Task: estimate the r²SCAN result for CsPdF6 (R-3).
Answer: V/N 17.0 Å³/atom

Task: estimate the r2SCAN+rVV10 result for Sm4N2S3 (C2/m, monoclinic).
Answer: modulus of rigidity 43 GPa and tensile modulus 110 GPa

Q: What does HSEsol give for Rb2NaAs7 (R3, rhombohedral)?
A: The V/N is 33.5 Å³/atom.

Task: estimate the r2SCAN+U result for Cs3CoO3(O2) (Imma).
Answer: E_f -1.25 eV per atom

Q: What does r2SCAN with spin-orbit coupling give for kesterite-type Cu2ZnSiTe4?
A: The r²SCAN spin-splitting energy ΔE at the CBM is 3 meV, the αR (CBM, r2SCAN) is 0.26 eV Å, the fraction of the CBM spin texture along a single axis (r2SCAN) is 69 %, the overall weight of one spin axis in the CB-edge spin texture with the r2SCAN meta-GGA is 35 % and the valley splitting Δv of the valence band edge at the r²SCAN level is 0.000 meV.

Q: What does r²SCAN give for CuScSnSe3 (Ama2, orthorhombic)?
A: The ρ_calc is 5.68 g/cm³, the formation energy with respect to competing phases is 37 meV per atom and the cohesive energy Ec is 4.11 eV per atom.

Q: What does r²SCAN give for CdThBr6 (P-31c, trigonal)?
A: The high-frequency dielectric constant ε∞ (r2SCAN) is 3.55.

Task: estimate the GGA-PBE result for thortveitite-type Mg2As2O7.
Answer: ρ_calc 3.82 g/cm³, formation energy with respect to competing phases 3 meV per atom and cohesive energy Ec 4.64 eV per atom
In the lab, it shows a density of 3.982 g/cm³ (thortveitite type, directly measured density).